Simulation summary

Task: estimate the r2SCAN result for Hf2ZnC (space group Cmcm).
Answer: volume 15.6 Å³ per atom

Q: What does HSE06 give for InSnO3 (space group P-31m)?
A: The computed least direct gap is 2.50 eV.

Task: estimate the HSE06 result for orthorhombic RbSr2BiO5 (space group Immm, orthorhombic).
Answer: computed least direct gap 2.87 eV

Q: What does r2SCAN+rVV10 give for rhombohedral LiBa2Ir (space group R3m, rhombohedral)?
A: The volume is 34.6 Å³ per atom.

Q: What does r2SCAN give for CaV3O5 (space group Cmcm)?
A: The density is 4.83 g/cm³, the energy above competing phases is 5 meV/atom and the cohesive energy is 6.10 eV/atom.

Task: estimate the r2SCAN+rVV10 result for tetragonal CaCd3Se4 (space group I-42m, tetragonal).
Answer: bulk modulus 48 GPa

In the lab, Sm2SiO4Se (Pbcm) shows a density of 6.595 g/cm³ (orthorhombic, calculated from X-ray cell).
Task: estimate the r2SCAN result for orthorhombic Sm2SiO4Se (space group Pbcm, orthorhombic).
Answer: density 6.60 g/cm³ and energy above competing phases -30 meV/atom

Q: What does Boltzmann equation in the hybrid HSE06 give for Y2O2Se (space group P-3m1)?
A: The share of the lattice thermal conductivity that is tunnelling between modes at 300 K by the Boltzmann equation in HSE06 is 0.95 %, the ratio of the best direction's lattice thermal conductivity to the worst's at 300 K by the Boltzmann equation in HSE06 is 1.15, the lattice thermal conductivity in its worst direction at 300 K by the Boltzmann equation in HSE06 is 12.86 W/(m K), the mean width of the phonons, as a share of their frequency, at 300 K by the Boltzmann equation in HSE06 is 1.22 % and the mean lattice thermal conductivity in HSE06 at 300 K is 14.12 W/(m K).